{"compound": "La₂AgIn₂", "space_group": "C2/m", "method": "r²SCAN", "unscreened Drude plasma energy [eV]": 2.33, "minimum unscreened plasma energy over polarizations [eV]": 1.88, "lowest plasmon energy [eV]": 11.39, "negative of the ratio of the real to the imaginary part of the permittivity at 633 nm": 0.06, "percentage of solar radiation absorbed by an opaque slab [%]": 46, "daylight transmittance of a 10 nm film [%]": 29}